Calculated properties

ZnSrBaSeO<sub>6</sub> (space group F-43m) was studied in mBEEF, where its volume equals 12.4 Å³ per atom.